First-principles data

When Cs₂S₃ [No. 36] is calculated with LDA (remark: doubtful: it includes the strain energy of another functional's geometry), the formation energy from the elements is -0.99 eV per atom.

When a freestanding sheet of BiSbTe₃ is calculated with PBE, the theoretical electronic band gap is 0.80 eV.